Simulation summary

Task: estimate the BLYP result for AlGaInBAs2N2 (P1, #1) (remark: doubtful: it includes the strain energy of another functional's geometry).
Answer: mixing energy relative to InGaAlBAs4 and InGaAlBN4 in the I-4 structure 130.4 meV/atom